Crystal, Space group, Case, Theory, Remark, Result
orthorhombic MoN3Y, Cmcm, -, optPBE-vdW, -, G_Hill 69.01 GPa; Hill Young's modulus EH 178.4 GPa; νH 0.293
Ge5Si4C, Imm2, "Ga substituting for Si (site 1 of 4), 1 in 20", r2SCAN+SOC, -, "near-Fermi-level density of states (DOS, window half-width ≈ 0.4 eV) 0.092 states/eV per atom"
PtSiS, -, "(100) film, about 9 Å thick, with Se for the outermost S", MS-B86bl, -, CBM depth below vacuum 4.53 eV
wurtzite gallium(III) antimonide, P63mc, -, PET-OMat-S (machine-learned potential), -, cell volume per atom 30.0 Å³ per atom
cubic AuMg7, Fm-3m, "Ca on the Mg site (next to 12 Mg), on 1 of 56 sublattice sites", rMS-RPBEl, doubtful, substitution energy E_sub 0.59 eV
hexagonal Mg6Sn3Sr2, P-62m, -, r2SCAN, -, a-axis length 8.681 Å; c-axis lattice parameter 4.754 Å; D_calc 3.624 g/cm3; mean NN distance 2.999 Å; shortest interatomic distance 2.842 Å
monoclinic GaN6Sc2Y3, Cm, "neutral Sc-on-Y antisite defect (site 2 of 3), 36 atoms per supercell", DD-r2SCANH, -, calculated widest band gap in the vicinity of the Fermi level 1.845 eV; calculated energy gap between occupied and unoccupied states 1.845 eV
orthorhombic C2SiV4, Cmcm, "Sb on the Si site, on 1 of 6 sublattice sites", r2SCAN+D3(BJ), -, "near-Fermi-level density of states (DOS, window half-width ≈ 0.4 eV) 0.581 states/eV per atom"
Ni5B3, Fmmm, "Au substituting for Ni (4-fold site), 1 in 20", r2SCAN, -, "near-Fermi-level density of states (DOS, window half-width ≈ 0.4 eV) 0.487 states/eV per atom"
monoclinic Hg3STe4Zn2, Cm, -, PET-OMat-S (machine-learned potential), -, cell volume per atom 32.0 Å³ per atom
D022 tantalum trialuminide, -, "Pt on the Al site (site 2 of 2), on 1 of 27 sublattice sites", TM, doubtful: it includes the strain energy of another functional's geometry, substitution energy E_sub -0.78 eV
rhombohedral PtTe, R-3m, "Mg on the Pt site, Mg doping level: 12.5%", optB88-vdW, -, "near-Fermi-level density of states (DOS, window half-width ≈ 0.4 eV) 0.510 states/eV per atom"
infinite-layer CaCuO2, -, "Ag on the Ca site, on 1 of 8 sublattice sites", r2SCAN+D3(BJ)-ATM+SOC, -, substitution energy E_sub 6.87 eV
GaAlAsSb, Pmm2, "neutral Sb vacancy (next to 2 Al and 4 Ga), 24-atom cell, from the pure elements", r2SCAN, -, formation energy E_f 1.23 eV
monoclinic tungstia, P21/c, "Sc on the W site (site 1 of 2), on 1 of 8 sublattice sites", vdW-DF2, doubtful: it includes the strain energy of another functional's geometry, substitution energy E_sub 2.74 eV
K2NiF4-type K2CoF4, I4/mmm, "(001) surface, 13.0 Å film", PBEsol, -, workfunction 2.67 eV
rhombohedral CaF6Rh, R-3, "La on the Ca site, on 1 of 4 sublattice sites", M08-HX, doubtful, calculated widest band gap in the vicinity of the Fermi level 3.186 eV
orthorhombic AlGa4Y, Pmma, -, PBEsol, -, "near-Fermi-level density of states (DOS, window half-width ≈ 0.4 eV) 0.367 states/eV per atom"
Ta2WMoP4, P-6m2, "(11-20) surface, 6.5 Å film", PBEsol, -, E_surf 2.70 J m-2
rhombohedral AlBiF6, R-3, -, HISS, -, calculated widest band gap in the vicinity of the Fermi level 7.879 eV; calculated energy gap between occupied and unoccupied states 7.879 eV
trigonal HfSe7Te3Zr4, P3m1, "neutral Zr vacancy (site 4 of 4), pure-element reservoirs, 45-atom supercell", PET-OMat-S (machine-learned potential), doubtful: it includes the strain energy of another functional's geometry, formation energy E_f 6.88 eV
Nb5BGe3, P63/mcm, "Sb substituting for Ge, 16.7% Sb", r2SCAN, -, "near-Fermi-level density of states (DOS, window half-width ≈ 0.4 eV) 0.502 states/eV per atom"
triclinic As2Ni8Sn, P-1, -, PET-OMat-S (machine-learned potential), -, B0 164 GPa
chalcopyrite silver indium disulfide, I-42d, "Si on the In site, on 1 of 8 sublattice sites", HSE06, doubtful: it includes the strain energy of another functional's geometry, substitution energy E_sub 1.40 eV